- Ir grown on Ir(111) by thermal ALD with alternating CpIr(CO)2 and NH3 pulses, doses: 10 Pa for 2 s then 100 Pa for 10 s, with 5 s purges: a mean-field microkinetic model on rev-vdW-DF2 (worse than guessing on published processes) (remark: this model missed its lab check; the precursor already loosens a ligand as it lands; the model has no sink for the precursor's carbon, so any that stays limits growth; no growth of Ir, with solid C favoured; that may be false, as this functional puts deposition too far uphill) net areal density of Ir atoms added per cycle at 200 °C 0.00 atoms/nm², net areal density of Ir atoms added per cycle at 300 °C 0.00 atoms/nm², net areal density of Ir atoms added per cycle at 400 °C 0.00 atoms/nm²